| formula | space group | theory | result |
|---|---|---|---|
| Rb2Li2HfO4 | C2/m | r2SCAN | nearest-neighbour bond length d(Li–O) 1.89 Å; nearest-neighbour bond length d(Hf–O) 2.09 Å; nearest-neighbour bond length d(Rb–O) 2.92 Å |
| Y4MgCo | F-43m | r2SCAN | nearest-neighbour bond length d(Y–Co) 2.78 Å; minimum Mg–Mg interatomic distance 3.03 Å; nearest-neighbour bond length d(Y–Mg) 3.32 Å |
| CaCrSi2O6 | Pbca | r²SCAN+U | nearest-neighbour bond length d(Si–O) 1.59 Å; nearest-neighbour bond length d(Cr–O) 2.00 Å; nearest-neighbour bond length d(Ca–O) 2.23 Å |
| BaPt2BiSb | P2_1/m | r²SCAN+rVV10 | nearest-neighbour bond length d(Pt–Sb) 2.68 Å; nearest-neighbour bond length d(Pt–Bi) 2.77 Å; nearest-neighbour bond length d(Ba–Pt) 3.25 Å |
| Y5Au | C2/m | r2SCAN | nearest-neighbour bond length d(Y–Au) 3.00 Å; minimum Y–Y interatomic distance 3.39 Å |
| Ca2IrCu3Ge4 | P-4m2 | r2SCAN | nearest-neighbour bond length d(Cu–Ge) 2.40 Å; nearest-neighbour bond length d(Ir–Ge) 2.46 Å; nearest-neighbour bond length d(Ca–Cu) 3.15 Å |
| neptunium disilicide (NpSi2) | I4_1/amd | r2SCAN | minimum Si–Si interatomic distance 2.33 Å; nearest-neighbour bond length d(Np–Si) 3.07 Å |
| SrAuAl3 | I4mm | r2SCAN | nearest-neighbour bond length d(Au–Al) 2.58 Å; nearest-neighbour bond length d(Sr–Al) 3.31 Å |
| KSc5Po8 | C2/m | r²SCAN+rVV10 | nearest-neighbour bond length d(Sc–Po) 2.93 Å; nearest-neighbour bond length d(K–Po) 3.90 Å |
| Cs2Rb3NpS6 | C2/m | r²SCAN+rVV10 | nearest-neighbour bond length d(Np–S) 2.49 Å; nearest-neighbour bond length d(Rb–S) 3.20 Å; nearest-neighbour bond length d(Cs–S) 3.40 Å |
| Ba2SrCu3O6 | P4/mmm | r2SCAN | nearest-neighbour bond length d(Cu–O) 1.75 Å; nearest-neighbour bond length d(Sr–O) 2.58 Å; nearest-neighbour bond length d(Ba–O) 2.78 Å |
| Ba4TiNb3O12 | Im-3m | r²SCAN+U | nearest-neighbour bond length d(Ti–O) 2.03 Å; nearest-neighbour bond length d(Nb–O) 2.04 Å; nearest-neighbour bond length d(Ba–O) 2.88 Å |
| calcium pentafluoroaluminate (CaAlF5) | P2_12_12_1 | r2SCAN | nearest-neighbour bond length d(Al–F) 1.75 Å; nearest-neighbour bond length d(Ca–F) 2.19 Å |
| Ba2PtAs3 | Fmmm | r²SCAN+rVV10 | nearest-neighbour bond length d(Pt–As) 2.40 Å; minimum As–As interatomic distance 2.44 Å; nearest-neighbour bond length d(Ba–As) 3.27 Å |
| Mg3Pt4Ge4 | Immm | r2SCAN | nearest-neighbour bond length d(Pt–Ge) 2.43 Å; nearest-neighbour bond length d(Mg–Pt) 2.82 Å |
| CsIn2Sn2Br7 | Imm2 | r²SCAN+rVV10 | nearest-neighbour bond length d(Sn–Br) 2.69 Å; nearest-neighbour bond length d(In–Br) 2.99 Å; nearest-neighbour bond length d(Cs–Br) 3.70 Å |
| LaGdHf2O7 | Imma | r2SCAN | nearest-neighbour bond length d(Hf–O) 2.08 Å; nearest-neighbour bond length d(Gd–O) 2.26 Å; nearest-neighbour bond length d(La–O) 2.36 Å |
| cesium pertechnetate (CsTcO4) | Pnma | r2SCAN | nearest-neighbour bond length d(Tc–O) 1.71 Å; nearest-neighbour bond length d(Cs–O) 3.12 Å |
| Ca6CuAg2 | Immm | r2SCAN | minimum Ag–Ag interatomic distance 2.76 Å; nearest-neighbour bond length d(Ca–Ag) 3.00 Å; nearest-neighbour bond length d(Ca–Cu) 3.24 Å |
| anilite Cu7S4 | - | r2SCAN | nearest-neighbour bond length d(Cu–S) 2.23 Å |
| Mn2HfSnO6 | R3 | r²SCAN+U | nearest-neighbour bond length d(Sn–O) 2.04 Å; nearest-neighbour bond length d(Hf–O) 2.05 Å; nearest-neighbour bond length d(Mn–O) 2.11 Å |
| YRhIn | P-62m | r2SCAN | nearest-neighbour bond length d(Rh–In) 2.74 Å; nearest-neighbour bond length d(Y–Rh) 3.00 Å |
| K3Ce2AcS6 | C2/m | r²SCAN+rVV10 | nearest-neighbour bond length d(Ce–S) 2.88 Å; nearest-neighbour bond length d(Ac–S) 2.98 Å; nearest-neighbour bond length d(K–S) 3.18 Å |
| Cu2PtS4 | Imma | r2SCAN | nearest-neighbour bond length d(Cu–S) 2.26 Å; nearest-neighbour bond length d(Pt–S) 2.38 Å |
| RuZn6 | Fm-3m | r2SCAN | nearest-neighbour bond length d(Ru–Zn) 2.64 Å; minimum Zn–Zn interatomic distance 2.64 Å |
| Cs2Ag2PaTe4 | C222 | r²SCAN+rVV10 | nearest-neighbour bond length d(Ag–Te) 2.87 Å; nearest-neighbour bond length d(Pa–Te) 2.92 Å; nearest-neighbour bond length d(Cs–Te) 3.93 Å |
| Ti2VMo5 | I4/mmm | r2SCAN | minimum Mo–Mo interatomic distance 2.71 Å; nearest-neighbour bond length d(Ti–Mo) 2.71 Å; nearest-neighbour bond length d(V–Mo) 2.71 Å |
| barium selenite (BaSeO3) | P2_1/c | r2SCAN | nearest-neighbour bond length d(Se–O) 1.69 Å; nearest-neighbour bond length d(Ba–O) 2.65 Å |
| Ag2FeF6 | C2/m | r²SCAN+U | nearest-neighbour bond length d(Fe–F) 1.90 Å; nearest-neighbour bond length d(Ag–F) 2.18 Å |
| PmPuO4 | R-3m | r²SCAN+U | nearest-neighbour bond length d(Pu–O) 2.12 Å; nearest-neighbour bond length d(Pm–O) 2.42 Å |
| Ba2NpS6 | P4_2/nmc | r²SCAN+rVV10 | minimum S–S interatomic distance 2.07 Å; nearest-neighbour bond length d(Np–S) 2.74 Å; nearest-neighbour bond length d(Ba–S) 3.23 Å |
| LiAcPuTe3 | P2_1/m | r²SCAN+rVV10 | nearest-neighbour bond length d(Li–Te) 2.75 Å; nearest-neighbour bond length d(Pu–Te) 3.15 Å; nearest-neighbour bond length d(Ac–Te) 3.33 Å |